An O atom (bonded to 2 Ga and 1 Zn; 2.75 Å from the defect) at interstitial H (charge -1; as a hydroxyl; nearest metals Ga at 2.5 Å, Ga at 2.5 Å, Zn at 2.6 Å, Zn at 3.0 Å and In at 3.3 Å) in amorphous InGaZnO₄ was studied in LAK on r²SCAN geometries (remark: such values missed their lab check; a learned potential made the glass; it may ionize in a larger cell; metals trap two of the electrons, and in HSE06 such forms are almost never as stable as charge +1; includes a lasting rearrangement of the glass), where its ¹⁷O quadrupole coupling constant (C_Q) equals 5.54 MHz.
Within HSE06 on r²SCAN geometries, a Ga atom (with a share of the trapped electrons; neighbours O at 1.91, 1.96 and 1.99 Å; nearest metal Ga at 2.54 Å; 1.62 Å from the defect) at an O vacancy (charge 0; the missing O was bonded to 1 In and 2 Ga; nearest metals Ga at 1.6 Å, Ga at 1.6 Å, In at 2.7 Å, Ga at 3.2 Å and Zn at 3.3 Å) in amorphous 2:1:2 indium-gallium-zinc oxide (remark: such values missed their lab check; a learned potential made the glass) is found to have a ⁷¹Ga quadrupole coupling constant (C_Q) of 21.7 MHz and a quadrupolar asymmetry of 0.74.